DFT results

Mg$_4$Ca$_5$Si$_4$ in No. 87 | r2SCAN | average formation energy E$_f$ for a vacancy set 1.23 eV
Al$_3$ReZr$_2$ in No. 194 | r2SCAN | average formation energy E$_f$ for a vacancy set 2.74 eV
ZnCu$_2$LaSr$_2$Si$_3$ in No. 63 | LDA | average formation energy E$_f$ for a vacancy set 2.02 eV
AlGaSr$_2$ in No. 160 | r2SCAN+rVV10 | average formation energy E$_f$ for a vacancy set 1.84 eV